{"compound": "tin diselenide (0001) with a LuPd(110) overlayer", "method": "r2SCAN+rVV10", "remark": "this method failed a lab check: work of separation", "ideal work of separation [J m-2]": 2.36}
{"compound": "aluminum(001)/B-terminated tantalum diboride (0001) interface", "method": "r2SCAN+rVV10", "ideal work of separation [J m-2]": 2.43, "interfacial work of adhesion (bounded above by 2γ of the metal) [J m-2]": 2.39, "wetting angle [°]": 0, "interfacial separation [Å]": 2.01}
{"compound": "lanthanum oxyfluoride (100) with a beryllium telluride (110) overlayer", "method": "r2SCAN+rVV10", "ideal work of separation [J m-2]": 1.69, "shortest nearest-neighbor distance across the interface [Å]": 1.53, "interface dipole Δ [eV]": 2.86}
{"compound": "silver thioarsenate (010) with a TiAlN2(001) [rock salt (100)] overlayer", "method": "r2SCAN+rVV10", "remark": "this method failed a lab check: work of separation", "ideal work of separation [J m-2]": 1.72}